Compound & Space group & Functional & Second-order elastic constant C44 [GPa] & Voigt-Reuss-Hill Poisson ratio ν_VRH & Polycrystalline longitudinal sound velocity [km/s] & S-wave velocity of the polycrystalline material [km/s] & Debye temperature derived from elastic moduli [K] \\
\hline
MgZn₂Ga₂O₆ & #160 & SevenNet-l3i5 (machine-learned potential) & 46.17 & 0.362 & 6.402 & 2.974 & 441.4 \\